First-principles data

* cubic Tb4FeGa6Ge6 (Im-3m): r2SCAN field gradient Vzz (Fe) 0.00 ×10²¹ V/m², field gradient Vzz (Ga) 5.96 ×10²¹ V/m², field gradient's asymmetry (Ga) 0.00, quadrupole coupling size (Ga) 24.7 MHz, highest NQR line (Ga) 12.3 MHz, field gradient Vzz (Ge) 1.12 ×10²¹ V/m²
* orthorhombic ScZnGa2 (Cmcm): r2SCAN unscreened plasma energy of free electrons 4.39 eV, least unscreened plasma energy over polarisations 4.08 eV, lowest plasmon 14.26 eV, sunlight absorbed by an opaque piece 42 %, daylight through a 10 nm film 18 %, width of hyperbolic range 0.00 eV
* orthorhombic Rh2Al (Pnma): r2SCAN permittivity at 633 nm (ε1) -7.9, permittivity at 633 nm (ε2) 30
* tetragonal Pd2PtAgB (P4/mmm): r2SCAN formation energy -0.2 eV per atom